formula & case & functional & remark & quadrupole interaction constant C_Q of the ⁷¹Ga nucleus [MHz] \\
\hline
In-Ga-O in the amorphous phase (In:Ga at. ratio 1:5) & Ga atom (bonded to 4 O at 1.85 to 1.89 Å) (the 3rd highest in coupling of 3 such), quenched sample no. 7, free of defects & LAK on r2SCAN geometries & such values missed their lab check; a learned potential made the glass & 9.7 \\